Au4AgIn2Sn (space group Pmm2) was studied in PBEsol, where its formation energy equals -0.14 eV/atom.